formula; system; method; remark; net W atom uptake per ALD cycle at 100 °C [atoms/nm²]; net W atom uptake per ALD cycle at 200 °C [atoms/nm²]; net W atom uptake per ALD cycle at 300 °C [atoms/nm²]; net W atom uptake per ALD cycle at 400 °C [atoms/nm²]
thermal ALD of W on W(110) from WH2Cp2, then (CH3)2NNH2; doses: 10 Pa for 2 s then 100 Pa for 10 s, with 5 s purges; a mean-field microkinetic model on RPBE//rev-vdW-DF2 (worse than guessing on published processes); "this model missed its lab check; the precursor already loosens a ligand as it lands; the model has no sink for the precursor's carbon, so any that stays limits growth; no growth of W, with solid C favoured; that may be false, as this functional puts deposition too far uphill"; 0.00; 0.00; 0.00; 0.00